Crystal & Symmetry & Case & Theory & Result \\
\hline
AsNTh & P4/nmm, #129 & spin polarization neglected & r2SCAN & ρ$_{calc}$ 8.39 g/cm3; cohesive energy per atom 6.04 eV atom⁻¹; Fermi-level density of states 0.227 per eV per atom \\
RbMgAlF6 & Imma & - & r2SCAN & ρ$_{calc}$ 3.37 g/cm3; E$_{compound}$ − E$_{competing}$ phases -20 meV/atom; cohesive energy per atom 4.99 eV atom⁻¹ \\
CoMnPRh & P4/nmm, #129 & - & r2SCAN & ρ$_{calc}$ 8.44 g/cm3; E$_{compound}$ − E$_{competing}$ phases 224 meV/atom; cohesive energy per atom 4.57 eV atom⁻¹; Fermi-level density of states 0.28 per eV per atom \\
Mn$_3$O$_5$ & P$\bar{1}$, #2 & - & r2SCAN+U & ρ$_{calc}$ 4.91 g/cm3; E$_{compound}$ − E$_{competing}$ phases 38 meV/atom; Fermi-level density of states 0.24 per eV per atom \\